clean Si(111)-2×2 with adatoms, band of the symmetric Si-H stretch of SiH2 bonded to C and Si (one mode per cell) at the reacting site after the step SiH3CH3(g) → SiH2CH3* + H* (at an adatom and the nearest rest atom (bare Si and bare Si)), 1.5 nm² cell | rev-vdW-DF2 (remark: not checked against measurements; the product may have lower forms) | infrared intensity (per cell, field normal to the surface): 9.2 km/mol
Q³ α-cristobalite SiO₂(101) surface (4.9 SiOH nm⁻²), band of the antisymmetric Hf-Cl stretch of Cl bonded to Hf (the higher in wavenumber of 2 such; one mode per cell) at the reacting site after the step Hf-O-H* + HfCl4 → Hf-O-HfCl3* + HCl (earlier: HfCl4 binds at O-H and loses Cl as HCl, then H2O replaces the grafted group's Cl with OH, releasing HCl (three times)), 1.6 nm² cell | r2SCAN+rVV10 (remark: not checked against measurements; the product may have lower forms; less sure, as it couples to atoms that were held) | infrared intensity (per cell, field normal to the surface): 46 km/mol
β-Si₃N₄(0001) with 6.0 NH₂/nm² and 6.0 NH/nm², band of the scissor of NH2 bonded to Si (2 modes per cell) at the reacting site after the step N-H* + HfCp(NMe2)3 → N-Hf(C5H5)(NMe2)2* + HNMe2, 1.5 nm² cell | GGA-PBEsol (remark: not checked against measurements; the product may have lower forms; rough, from few k-points) | infrared intensity (per cell, summed over both in-plane directions): 43 km/mol
fully passivated Ge(100)-2×1 with one OH on each dimer atom along one side of the row and one H on each along the other, band of the antisymmetric deformation of CH3 bonded to N (mixed with the antisymmetric deformation of CH3 bonded to C; scissor of CH2 bonded to C and N; 6 modes per cell) at the reacting site after the step O-H* + Hf(NEtMe)4 → O-Hf(NEtMe)3* + HNEtMe, 1.3 nm² cell | r2SCAN+rVV10 (remark: not checked against measurements; this method's intensities are noisy on Si and Ge, and weak ones by twofold or more; the product may have lower forms) | infrared intensity (per cell, field normal to the surface): 9.4 km/mol
hydroxylated monoclinic HfO2(-111), with 2.3 terminal OH and 2.3 bridging OH per nm², band of the torsion of CH3 bonded to Si (one mode per cell) at the reacting site after the step O-H* + SiMe2(NMe2)2 → O-SiMe2(NMe2)* + HNMe2, 1.3 nm² cell | rev-vdW-DF2 (remark: not checked against measurements; the product may have lower forms; less sure, as it couples to atoms that were held) | infrared intensity (per cell, field normal to the surface): 0.6 km/mol